We ran transition-state theory on HSE06-D3(BJ)//r2SCAN+rVV10 with a CCSD(T) cluster correction on the etch step (*O)3Si(CH3) + HF(g) + H2O(g) → (*O)3SiF + CH4(g) + H2O(g) (HF replacing CH3, with H2O as the proton's relay) on α-cristobalite SiO₂(101) surface with 4.9 single silanols/nm² (1.63 nm² slab model) (remark: r2SCAN+rVV10 missed its lab check on barriers; a higher saddle may lie on the way; a lower path may exist; other bonds change too) and found that its log10 of the rate constant of crossing the barrier in s⁻¹ (from the adsorbed state, 25 °C) is -27.3, its log10 of the rate constant of crossing the barrier in s⁻¹ (from the adsorbed state, 250 °C) is -10.6 and its log10 of the rate constant of crossing the barrier in s⁻¹ (from the adsorbed state, 600 °C) is -1.8.